{"compound": "polar orthorhombic (Pca21) HfO2 with Ti on 6.25% of the cation sites", "system": "Hf30Ti2O64 SQS (one configuration), (111) film strained biaxially by 0%, collective polarization reversal with role reversal of polar and spacer layers", "method": "r2SCAN", "remark": "the same calculation in r2SCAN+rVV10 missed its lab check; real films switch at far lower fields", "theoretical intrinsic coercivity from the steepest slope of the polarization-reversal path, forward [MV/cm]": 9.4, "backward intrinsic coercive field (maximum-slope estimate from the switching path) [MV/cm]": 9.3}
{"compound": "Sc-doped polar orthorhombic ZrO2 (Pca2₁) with Sc on 6.25% of cation sites and charge-compensating vacancies on 1.56% of O sites", "system": "(001) film with ε_xx = ε_yy = +2% in the film plane, one Zr30Sc2O63 SQS supercell, homogeneous reversal via space group Pbcm, O atoms traversing the cation planes", "method": "LDA", "remark": "the same calculation in r2SCAN+rVV10 missed its lab check; real films switch at far lower fields", "theoretical intrinsic coercivity from the steepest slope of the polarization-reversal path, forward [MV/cm]": 14.5, "backward intrinsic coercive field (maximum-slope estimate from the switching path) [MV/cm]": 14.3}
{"compound": "polar orthorhombic (space group No. 29) HfO2 co-substituted with Y (6.25% of cation sites) and Ce (3.12% of cation sites) plus compensating O-site vacancies (1.56% of O sites)", "system": "fully relaxed, one Hf29Y2CeO63 SQS, uniform switching through the tetragonal P4_2/nmc structure", "method": "PBEsol", "remark": "the same calculation in r2SCAN+rVV10 missed its lab check; real films switch at far lower fields", "theoretical intrinsic coercivity from the steepest slope of the polarization-reversal path, forward [MV/cm]": 13.5, "backward intrinsic coercive field (maximum-slope estimate from the switching path) [MV/cm]": 10.5}
{"compound": "polar orthorhombic (Pca21) HfO2 with Zr on 25% of the cation sites", "system": "zero stress, single Hf24Zr8O64 SQS cell, homogeneous polarization switching with polar and spacer layers interchanged", "method": "r2SCAN", "remark": "the same calculation in r2SCAN+rVV10 missed its lab check; another path to the same state is lower; real films switch at far lower fields", "theoretical intrinsic coercivity from the steepest slope of the polarization-reversal path, forward [MV/cm]": 15.1, "backward intrinsic coercive field (maximum-slope estimate from the switching path) [MV/cm]": 15.2}
{"compound": "Mg-doped polar orthorhombic HfO2 (Pca2₁) with Mg on 3.12% of cation sites and charge-compensating vacancies on 1.56% of O sites", "system": "Hf31MgO63 SQS (one configuration), (111) film strained biaxially by -2%, collective polarization reversal with role reversal of polar and spacer layers", "method": "LDA", "remark": "the same calculation in r2SCAN+rVV10 missed its lab check; real films switch at far lower fields", "theoretical intrinsic coercivity from the steepest slope of the polarization-reversal path, forward [MV/cm]": 14.0, "backward intrinsic coercive field (maximum-slope estimate from the switching path) [MV/cm]": 9.3}
{"compound": "Ca-doped polar orthorhombic Hf0.5Zr0.5O2 (Pca2₁) with Ca on 3.12% of cation sites and charge-compensating vacancies on 1.56% of O sites", "system": "Zr16Hf15CaO63 SQS (one configuration), (001) film strained biaxially by -1%, collective polarization reversal with role reversal of polar and spacer layers", "method": "r2SCAN", "remark": "the same calculation in r2SCAN+rVV10 missed its lab check; real films switch at far lower fields", "theoretical intrinsic coercivity from the steepest slope of the polarization-reversal path, forward [MV/cm]": 10.4, "backward intrinsic coercive field (maximum-slope estimate from the switching path) [MV/cm]": 9.7}
{"compound": "wurtzite GaN with 25% Mg and 25% Si on the cation sublattice", "system": "zero external stress, single Ga24Mg12Si12N48 SQS cell, concerted ferroelectric switching via layered hexagonal geometry", "method": "LDA", "remark": "the same calculation in r2SCAN+rVV10 missed its lab check; real films switch at far lower fields", "theoretical intrinsic coercivity from the steepest slope of the polarization-reversal path, forward [MV/cm]": 41.0, "backward intrinsic coercive field (maximum-slope estimate from the switching path) [MV/cm]": 40.5}
{"compound": "Cd-substituted wurtzite ZnO (25% cation-site substitution)", "system": "zero external stress, single Zn36Cd12O48 SQS cell, concerted ferroelectric switching via layered hexagonal geometry", "method": "r²SCAN+rVV10", "remark": "this method missed its lab check; real films switch at far lower fields", "theoretical intrinsic coercivity from the steepest slope of the polarization-reversal path, forward [MV/cm]": 15.4, "backward intrinsic coercive field (maximum-slope estimate from the switching path) [MV/cm]": 15.0}
{"compound": "polar Pca2₁ HfO2 with cation-site Nb and anion-site N fractions of 6.25% and 3.12% respectively", "system": "fully relaxed, one Hf30Nb2O62N2 SQS, uniform switching through the tetragonal P4_2/nmc structure", "method": "PBEsol", "remark": "the same calculation in r2SCAN+rVV10 missed its lab check; the tetragonal structure is distorted; real films switch at far lower fields", "theoretical intrinsic coercivity from the steepest slope of the polarization-reversal path, forward [MV/cm]": 17.4, "backward intrinsic coercive field (maximum-slope estimate from the switching path) [MV/cm]": 19.6}
{"compound": "B-substituted wurtzite AlN (6.25% cation-site substitution)", "system": "zero external stress, single Al45B3N48 SQS cell, concerted ferroelectric switching via layered hexagonal geometry", "method": "LDA", "remark": "the same calculation in r2SCAN+rVV10 missed its lab check; real films switch at far lower fields", "theoretical intrinsic coercivity from the steepest slope of the polarization-reversal path, forward [MV/cm]": 30.8, "backward intrinsic coercive field (maximum-slope estimate from the switching path) [MV/cm]": 30.8}
{"compound": "polar orthorhombic (space group No. 29) Hf0.5Zr0.5O2 co-substituted with Y (6.25% of cation sites) and Ge (3.12% of cation sites) plus compensating O-site vacancies (1.56% of O sites)", "system": "zero stress, single Zr15Hf14Y2GeO63 SQS cell, homogeneous polarization switching with polar and spacer layers interchanged", "method": "r2SCAN", "remark": "the same calculation in r2SCAN+rVV10 missed its lab check; real films switch at far lower fields", "theoretical intrinsic coercivity from the steepest slope of the polarization-reversal path, forward [MV/cm]": 8.0, "backward intrinsic coercive field (maximum-slope estimate from the switching path) [MV/cm]": 5.6}
{"compound": "Sc-substituted wurtzite AlN (25% cation-site substitution)", "system": "(0001) thin film, in-plane biaxial strain 0%, one Al36Sc12N48 quasirandom supercell, homogeneous ferroelectric switching along the path through the planar h-BN-like configuration", "method": "PBEsol", "remark": "the same calculation in r2SCAN+rVV10 missed its lab check; real films switch at far lower fields", "theoretical intrinsic coercivity from the steepest slope of the polarization-reversal path, forward [MV/cm]": 23.7, "backward intrinsic coercive field (maximum-slope estimate from the switching path) [MV/cm]": 23.2}
{"compound": "Y-doped polar orthorhombic ZrO2 (Pca2₁) with Y on 6.25% of cation sites and charge-compensating vacancies on 1.56% of O sites", "system": "(111)-oriented film at +2% epitaxial strain, biaxial, one Zr30Y2O63 special quasirandom structure, uniform switching through the t-phase", "method": "LDA", "remark": "the same calculation in r2SCAN+rVV10 missed its lab check; the tetragonal structure is distorted; real films switch at far lower fields", "theoretical intrinsic coercivity from the steepest slope of the polarization-reversal path, forward [MV/cm]": 7.2, "backward intrinsic coercive field (maximum-slope estimate from the switching path) [MV/cm]": 5.7}
{"compound": "Bi-doped polar orthorhombic Hf0.5Zr0.5O2 (Pca2₁) with Bi on 18.8% of cation sites and charge-compensating vacancies on 4.69% of O sites", "system": "zero external stress, single Hf13Zr13Bi6O61 SQS cell, concerted ferroelectric switching by O migration across the cation layers via Pbcm", "method": "r²SCAN+rVV10", "remark": "this method missed its lab check; real films switch at far lower fields", "theoretical intrinsic coercivity from the steepest slope of the polarization-reversal path, forward [MV/cm]": 16.8, "backward intrinsic coercive field (maximum-slope estimate from the switching path) [MV/cm]": 14.3}
{"compound": "polar orthorhombic (Pca21) ZrO2 with Ge on 3.12% of the cation sites", "system": "zero external stress, single Zr31GeO64 SQS cell, concerted ferroelectric switching by O migration across the cation layers via Pbcm", "method": "PBEsol", "remark": "the same calculation in r2SCAN+rVV10 missed its lab check; real films switch at far lower fields", "theoretical intrinsic coercivity from the steepest slope of the polarization-reversal path, forward [MV/cm]": 14.6, "backward intrinsic coercive field (maximum-slope estimate from the switching path) [MV/cm]": 14.5}
{"compound": "polar orthorhombic (space group No. 29) Hf0.5Zr0.5O2 co-substituted with Gd (6.25% of cation sites) and Ti (3.12% of cation sites) plus compensating O-site vacancies (1.56% of O sites)", "system": "zero stress, single Zr15Hf14Gd2TiO63 SQS cell, homogeneous polarization switching with polar and spacer layers interchanged", "method": "r²SCAN+rVV10", "remark": "this method missed its lab check; real films switch at far lower fields", "theoretical intrinsic coercivity from the steepest slope of the polarization-reversal path, forward [MV/cm]": 8.7, "backward intrinsic coercive field (maximum-slope estimate from the switching path) [MV/cm]": 7.4}